When zinc blende SiSn is calculated with PBE, the V/N is 28 Å^3/atom. We ran vdW-DF-C09 on the (001) face of GeSiO4 (space group P21) (14.1 Å thin film) and found that its ionisation energy is 8.0 eV. We ran PET-OMat-S (machine-learned potential) on a neutral germanium vacancy defect (v_Ge) (site 1 of 2) in GeSi2N4 (space group Pm) (28-atom supercell, elemental reference states) and found that its ΔE_f is 8.5 eV. When substitutional lithium on the silicon site (Li_Si) (next to 2 Ge and 2 Si) in Si2CGe (space group Pmm2) (1/16 substitution) is calculated with r2SCAN, the substitution energy E_sub is -0.5 eV. We ran PBE on a nanosheet of nickel gallium sulfide and found that its lattice parameter a is 3.663 Å and its thickness between the outermost atoms is 8.936 Å. When the (010) face of marcasite iron ditelluride (space group Pnnm) (12.3 Å thin film) is calculated with PBEsol (remark: doubtful), the near-Fermi-level density of states (DOS, window half-width ≈ 0.2 eV) is 0.749 states/eV per atom. We ran PBE on ZrTa5C6 (space group C2/m) and found that its formation energy from the elements is -0.7 eV atom⁻¹. When the (100) face of nickel monosilicide (space group Pmmn) (5.9 Å thin film) is calculated with PBEsol, the avg. NN distance r_NN is 2.296 Å, the slab thickness between the outermost nuclei is 4.379 Å and the shortest interatomic contact is 2.253 Å. When a sheet of Sb2SSeTe (space group R3m) (1 layer) is calculated with PET-MAD-S 1.6+D3(BJ) (machine-learned potential), the formation energy from the elements is -0.1 eV atom⁻¹. We ran HSE06@PBE on ZnPS3 (space group C2/m) and found that its computed minimum direct band gap is 3.503 eV. We ran PET-OMat-S (machine-learned potential) on Sc2GaN3 (space group Cmc21) and found that its formation energy from the elements is -1.3 eV atom⁻¹. We ran PBEsol on Pb substituting for In in a sheet of InGaSe2 (1 in 8) and found that its substitution energy E_sub is 1.3 eV. We ran PBE+D3(BJ) on the (110) face of zinc blende gallium antimonide (space group F-43m) (8.6 Å thin film) (remark: doubtful: it includes the strain energy of another functional's geometry) and found that its surface energy is 0.7 J m-2. We ran r2SCAN on a (001)-cut slab of nickel germanide (approximately 12 Å thick) and found that its WF is 4.5 eV. When the (001) face of α-Sr2CrO4 (19.1 Å thin film) is calculated with PBE, the WF is 2.7 eV. We ran PBEsol on the (110) face of silica (space group C2221) (12.9 Å thin film) and found that its ionisation energy is 6.8 eV. In the lab, SiO2 (amorphous) shows an ionisation energy of 9.4 eV. When the (100) face of PbMgO2 (space group P4/nmm) (4.8 Å thin film) is calculated with PBE, the WF is 4.4 eV. We ran SevenNet-0 (machine-learned potential) on MnFePdNi (space group P4mm) and found that its stiffness matrix element C44 is 51.89 GPa, its isotropic Poisson ratio (VRH) is 0.279, its polycrystalline longitudinal sound velocity is 4.212 km s⁻¹, its transverse elastic wave velocity in the polycrystal is 2.334 km s⁻¹ and its Debye temperature Θ_D from the average sound velocity is 328.8 K. When the (11-20) face of CoCu (space group P-6m2) (9.9 Å thin film) is calculated with PBEsol, the total magnetic moment per atom is 0.8 μB/atom. We ran RPBE on Mo substituting for Bi in K2BiNbO6 (space group Fm-3m) (1 in 4) and found that its computed energy gap between occupied and unoccupied states is 0.000 eV. When galena (lead sulfide) (space group Fm-3m) is calculated with PBE, the computed E_gap is 0.5 eV. In the lab, it shows a band gap of 0.4 eV (298 K). When a neutral nickel-on-palladium antisite (Ni_Pd) in Y2PdNiBi2 (space group R3m) (24-atom supercell, elemental reference states) is calculated with PBEsol, the ΔE_f is 0.7 eV. We ran PBE on the (100) face of TiTaSi2 (space group Immm) (3.6 Å thin film) (remark: doubtful) and found that its near-Fermi-level density of states (DOS, window half-width ≈ 0.2 eV) is 0.982 states/eV per atom. When the (110) surface of TaTiRu2 (space group P4/mmm) (8.7 Å film) is calculated with PBEsol, the surface energy is 2.5 J m-2.